[rev-vdW-DF2] CNH2 adsorbed on Al/Ni-terminated NiAl(110): shortest bond from adsorbate C to surface Ni = 1.91 Å, shortest bond from adsorbate C to surface Al = 2.31 Å, C-N bond length within the adsorbate = 1.36 Å, N-H bond length within the adsorbate = 1.02 Å
[ωB97M(2) with measured sublimation enthalpies] the reaction Ru(C2H5)Cp(CO)2(g) + 5 NH3(g) → Ru(s) + C2H4(g) + 5 HCN(g) + 2 CO(g) + 8 H2(g) (remark: the same calculation in ωB97M-V missed its lab check): reaction enthalpy at 298 K = 10.37 eV